Simulation summary

compound; system; functional; result
fourth transition state in the aqueous cleavage of the Si-N bond of Si(NH2)F2-NHSiH3 (a cluster model of silicon nitride) by water (helped by NH3); "3 further explicit waters, etchant at 1 mol/L, associative path; at this point: H transfer"; ωB97M-V/SMD//B3LYP-D4; "Wiberg bond order between the central Si and the leaving N 0.59; q_IAO(central Si) 1.85 e; IAO charge on the leaving N -1.17 e"
the third intermediate in the aqueous cleavage of the Si-N bond of SiF3-N(SiH3)2 (a cluster model of silicon nitride) by acid hydrolysis with H3O⁺; "2 further explicit waters, etchant at 1 mol/L, associative path; at this point: adduct"; ωB97M-V/SMD//B3LYP-D4; "Wiberg bond order between the central Si and the leaving N 0.45; q_IAO(central Si) 2.01 e; IAO charge on the leaving N -1.10 e; Wiberg bond index of the newly formed Si–O bond 0.69"
initial TS of acidic hydrolytic cleavage of the Si–N bond in SiF3–N(SiH3)2 (silicon nitride cluster model) by H3O⁺ in aqueous solution; "1 further explicit water, etchant at 1 mol/L, associative path; at this point: Si-O forms"; ωB97M-V/SMD//B3LYP-D4; "Wiberg bond order between the central Si and the leaving N 0.82; q_IAO(central Si) 2.02 e; IAO charge on the leaving N -1.35 e; WBI of the forming Si–O bond 0.18"
first transition state encountered when H3PO4 and H3O⁺ jointly cleave the Si-N bond of Si(CH3)(NH2)2-NHSiH3 (a cluster representing SiCN) in aqueous solution; "3 further explicit waters, etchant at 1 mol/L, its parts already together, associative path; at this point: Si-O forms"; ωB97M-V/SMD//B3LYP-D4; "Wiberg bond order between the central Si and the leaving N 0.91; q_IAO(central Si) 1.70 e; IAO charge on the leaving N -1.15 e; WBI of the forming Si–O bond 0.17"